Formula; Space group; Case; Theory; Remark; Migration barrier for diffusion within the (010) plane (without zero-point energy) [eV]; Migration barrier for diffusion within the (010) plane (with zero-point energy from r2SCAN) [eV]
TiSi2; Cmcm, orthorhombic; diffusion of interstitial F; RPBE on rescaled r2SCAN geometries; not checked against measurements; 0.38; 0.36